1. amorphous HfO2 with 6.7 OH per nm², reaction OH* + OctPO3H2 → C8H18O3P* + H2O (with further changes of bonds; OctPO3H2 = octylphosphonic acid), 2.39 nm² cell: r2SCAN+rVV10 (remark: one patch of a glass that a learned potential made; other bonds change too) length of the new Hf-O bond in the product 2.06 Å
2. Si(100)-(2×1), with one OH and one H on each dimer, and every OH on the same side of the row, reaction O-H* + Hf(NEtMe)4 → O-Hf(NEtMe)3* + HNEtMe (Hf(NEtMe)4 = tetrakis(ethylmethylamido)hafnium), 1.18 nm² cell: r2SCAN+rVV10 length of the new Hf-O bond in the product 1.98 Å
3. 4H-SiC(0001) with each outermost Si atom capped by a single OH, reaction O-H* + Hf(MeCp)2Me(OMe) → O-Hf(MeCp)2Me* + MeOH (Hf(MeCp)2Me(OMe) = methoxo(methyl)bis(methylcyclopentadienyl)hafnium), 0.98 nm² surface unit cell: r2SCAN+rVV10 (remark: on the hexagonally stacked one of this polytype's two terraces) length of the new Hf-O bond in the product 2.12 Å
4. Si0.5Ge0.5(100), with OH on each dimer's Si and H on its Ge, on alternate sides of the row, reaction O-H* + Hf(NMe2)4 → O-Hf(NMe2)3* + HNMe2 (Hf(NMe2)4 = tetrakis(dimethylamido)hafnium), 1.22 nm² cell: r2SCAN+rVV10 (remark: one random arrangement of the alloy) length of the new Hf-O bond in the product 1.98 Å